DFT results

SnNi9Ti2 (P4/mmm, #123) | DFT (r2SCAN) | mean Bader basin volume (Ti): 8.9 Å³ | mean Bader basin volume (Ni): 12.1 Å³ | mean Bader basin volume (Sn): 14.6 Å³
Sr2TlNaCl6 (R3, #146) | r2SCAN+rVV10 | mean Bader basin volume (Na): 9.7 Å³ | mean Bader basin volume (Tl): 33.0 Å³ | mean Bader basin volume (Sr): 19.0 Å³ | mean Bader basin volume (Cl): 37.0 Å³
Al2Zn3La3 (Cmcm, #63) | DFT (r2SCAN) | mean Bader basin volume (La): 25.8 Å³ | mean Bader basin volume (Zn): 24.6 Å³ | mean Bader basin volume (Al): 20.9 Å³
Cd3B2O6 (P-1, #2) | DFT (r2SCAN) | mean Bader basin volume (Cd): 15.3 Å³ | mean Bader basin volume (B): 1.6 Å³ | mean Bader basin volume (O): 14.3 Å³